DFT results

Y<sub>2</sub>TaIr<sub>4</sub>Ge<sub>3</sub> [P-4m2] by DFT (r2SCAN) → shear modulus 51.5 GPa, Young's modulus 141 GPa, Poisson ratio 0.37, density 12.3 g/cm³, hydrostatic bulk modulus 179 GPa, universal anisotropy index 0.41
RbFeMo<sub>2</sub>O<sub>8</sub> [P-3] by r2SCAN+U → shear modulus 18.2 GPa, Young's modulus 38.8 GPa, Poisson ratio 0.06, density 3.72 g/cm³, hydrostatic bulk modulus 14.5 GPa, universal anisotropy index 1.9
MgCoRu2C [P4/mmm] by DFT (r2SCAN) → shear modulus 110 GPa, Young's modulus 280 GPa, Poisson ratio 0.27, density 7.97 g/cm³, hydrostatic bulk modulus 204 GPa, universal anisotropy index 0.58
LaYSb<sub>2</sub> [R-3m] by r2SCAN+rVV10 → shear modulus 36.3 GPa, Young's modulus 90.8 GPa, Poisson ratio 0.25, density 6.09 g/cm³, hydrostatic bulk modulus 61.2 GPa, universal anisotropy index 1.3
Ca<sub>2</sub>PbSi<sub>3</sub>O<sub>9</sub> [P-1] by DFT (r2SCAN) → shear modulus 40.4 GPa, Young's modulus 102 GPa, Poisson ratio 0.26, density 4.35 g/cm³, hydrostatic bulk modulus 70.2 GPa, universal anisotropy index 0.67 [experiment: density 4.31 g/cm³ (margarosanite)]
MnHfF<sub>6</sub> [R-3] by r2SCAN+U → shear modulus 16.3 GPa, Young's modulus 28.7 GPa, Poisson ratio -0.12, density 4.45 g/cm³, hydrostatic bulk modulus 4.6 GPa, universal anisotropy index 6.1 [experiment: MnHfF6 (Fm-3m): density 4.25 g/cm³ (X-ray density, X-ray powder diffraction)]
C8H40N4O16P4 [P21/c] by r2SCAN+rVV10 → shear modulus 12.3 GPa, Young's modulus 31.2 GPa, Poisson ratio 0.26, density 1.65 g/cm³, hydrostatic bulk modulus 21.6 GPa, universal anisotropy index 0.44
Zr<sub>4</sub>FeIr [I422] by DFT (r2SCAN) → shear modulus 34.6 GPa, Young's modulus 95.2 GPa, Poisson ratio 0.37, density 8.56 g/cm³, hydrostatic bulk modulus 126 GPa, universal anisotropy index 1.1
LaY<sub>5</sub>Al<sub>6</sub> [Immm] by DFT (r2SCAN) → shear modulus 30.9 GPa, Young's modulus 79.7 GPa, Poisson ratio 0.29, density 4.29 g/cm³, hydrostatic bulk modulus 63.3 GPa, universal anisotropy index 6.3
BaSr<sub>3</sub>Cu [Pm-3m] by DFT (r2SCAN) → shear modulus 9.5 GPa, Young's modulus 23.8 GPa, Poisson ratio 0.25, density 3.21 g/cm³, hydrostatic bulk modulus 15.9 GPa, universal anisotropy index 0.02
TlLa<sub>5</sub>S<sub>8</sub> [I-4] by DFT (r2SCAN) → shear modulus 31.4 GPa, Young's modulus 81.4 GPa, Poisson ratio 0.30, density 5.56 g/cm³, hydrostatic bulk modulus 66.6 GPa, universal anisotropy index 0.67 [experiment: TlLa5S8 (Th3P4 type, I-43d): density 5.63 g/cm³ (X-ray density)]
Sr<sub>14</sub>Al<sub>8</sub>Ge<sub>3</sub> [R-3] by DFT (r2SCAN) → shear modulus 19.4 GPa, Young's modulus 48.2 GPa, Poisson ratio 0.24, density 3.32 g/cm³, hydrostatic bulk modulus 30.9 GPa, universal anisotropy index 0.14